When Sc₂AsTe (P6₃/mmc) is calculated with r2SCAN meta-GGA, the direction-averaged coefficient of linear thermal expansion (CLTE) at 300 K is 11.2 ppm/K, the linear thermal expansivity α averaged over the range 300–1000 K is 11.9 ppm/K, the coefficient of thermal expansion at 300 K in the full quasiharmonic approximation is 11.8 ppm/K, the electronic contribution to the CTE is 0.1 ppm/K, the Gruneisen constant at 300 K is 1.52 and the thermal pressure slope α_V·K_T at 300 K is 2.6 MPa/K. When Ga4V2O9 (P-3c1) is calculated with r2SCAN+U, the direction-averaged coefficient of linear thermal expansion (CLTE) at 300 K is 6.6 ppm/K, the linear thermal expansivity α averaged over the range 300–1000 K is 8.1 ppm/K, the coefficient of thermal expansion at 300 K in the full quasiharmonic approximation is 6.8 ppm/K, the Gruneisen constant at 300 K is 1.41, the thermal pressure slope α_V·K_T at 300 K is 4.5 MPa/K and the zero-point volume expansion is 0.74 % of volume. We ran r2SCAN meta-GGA on thiospinel CoRh2S4 (Fd-3m) and found that its direction-averaged coefficient of linear thermal expansion (CLTE) at 300 K is 5.7 ppm/K, its linear thermal expansivity α averaged over the range 300–1000 K is 6.4 ppm/K, its coefficient of thermal expansion at 300 K in the full quasiharmonic approximation is 5.8 ppm/K, its Gruneisen constant at 300 K is 0.84, its thermal pressure slope α_V·K_T at 300 K is 1.8 MPa/K and its zero-point volume expansion is 0.42 % of volume. We ran r2SCAN+rVV10 on ordered In₀.₈₇₅Ga₀.₁₂₅P (F4̄3m) and found that its direction-averaged coefficient of linear thermal expansion (CLTE) at 300 K is 4.6 ppm/K, its linear thermal expansivity α averaged over the range 300–1000 K is 5.3 ppm/K, its coefficient of thermal expansion at 300 K in the full quasiharmonic approximation is 4.7 ppm/K, its Gruneisen constant at 300 K is 0.66, its thermal pressure slope α_V·K_T at 300 K is 0.99 MPa/K and its zero-point volume expansion is 0.40 % of volume. When ε-FeSi (P2₁3) is calculated with r2SCAN meta-GGA, the direction-averaged coefficient of linear thermal expansion (CLTE) at 300 K is 8.4 ppm/K, the linear thermal expansivity α averaged over the range 300–1000 K is 9.3 ppm/K, the coefficient of thermal expansion at 300 K in the full quasiharmonic approximation is 8.7 ppm/K, the electronic contribution to the CTE is -0.2 ppm/K, the Gruneisen constant at 300 K is 1.45 and the thermal pressure slope α_V·K_T at 300 K is 4.7 MPa/K. Measurements on it find a linear thermal expansion coefficient of 12.7 10⁻⁶/K (293 to 1343 K). When intermetallic SrPtIn₂ (Cmcm) is calculated with r2SCAN meta-GGA, the direction-averaged coefficient of linear thermal expansion (CLTE) at 300 K is 15.4 ppm/K, the coefficient of thermal expansion at 300 K in the full quasiharmonic approximation is 17.0 ppm/K, the electronic contribution to the CTE is 0.1 ppm/K, the Gruneisen constant at 300 K is 1.54, the thermal pressure slope α_V·K_T at 300 K is 2.6 MPa/K and the zero-point volume expansion is 0.34 % of volume. We ran r2SCAN meta-GGA on L12 GaFe₃ and found that its direction-averaged coefficient of linear thermal expansion (CLTE) at 300 K is 12.6 ppm/K, its linear thermal expansivity α averaged over the range 300–1000 K is 13.8 ppm/K, its coefficient of thermal expansion at 300 K in the full quasiharmonic approximation is 13.6 ppm/K, its electronic contribution to the CTE is 0.4 ppm/K, its Gruneisen constant at 300 K is 1.93 and its thermal pressure slope α_V·K_T at 300 K is 6.1 MPa/K. When Cr₂C₃N₆ (R3̄c) is calculated with r2SCAN meta-GGA, the direction-averaged coefficient of linear thermal expansion (CLTE) at 300 K is 4.7 ppm/K, the linear thermal expansivity α averaged over the range 300–1000 K is 5.9 ppm/K, the coefficient of thermal expansion at 300 K in the full quasiharmonic approximation is 4.7 ppm/K, the Gruneisen constant at 300 K is 0.54, the thermal pressure slope α_V·K_T at 300 K is 1.2 MPa/K and the zero-point volume expansion is 0.76 % of volume.